Calculated properties

Crystal; Symmetry; Case; Theory; Remark; Result
YSc2AlC; P4/mmm; -; DFT-r2SCAN; -; calculated band gap 0.00 eV
Zr2AuGa3; R-3m; -; WC; doubtful: it includes the strain energy of another functional's geometry; formation energy per atom -0.57 eV/atom
InF3; R-3c; -; DFT-PBEsol; without LO-TO splitting; maximum zone-center phonon frequency (no LO-TO splitting) 582 cm^-1
TaW5Mo; Fmm2; biaxially strained by -4.5% in the (001) plane, cell otherwise fixed; DFT-PBEsol; -; "near-Fermi-level density of states (DOS, window half-width ≈ 0.2 eV) 0.423 states/eV per atom; E(ε) − E(0) 157.9 meV atom⁻¹; mean in-plane normal stress in the tension-positive convention -39.62 GPa"